DFT results

In5Sb3As2 (No. 5)
functional: hybrid DFT (HSE06)
computed smallest direct gap: 0.268 eV
measured: InAs0.4Sb0.6 (alloy, F-43m): optical gap = 0.1 eV (298 K, approximate composition of gap minimum; may be raised by Moss-Burstein shift, optical absorption)